{"formula": "zinc monosulfide", "sg": "F-43m, #216", "case": "N_S at the perfect screw dislocation, Burgers vector 1/2⟨110⟩, line along ⟨110⟩, core structure: shuffle set, in the middle of a six-membered ring, one defect per 15.2 Å of line", "xc": "r2SCAN", "distance from N to its nearest atom (at the core, charge -1) [Å]": 1.91, "Löwdin charge of N (at the core, charge -1) [e]": -1.66, "distance of its best site from the core's centre (charge -1) [Å]": 2.8, "excess Voronoi volume of its best site in the clean core (charge -1) [%]": 1.0}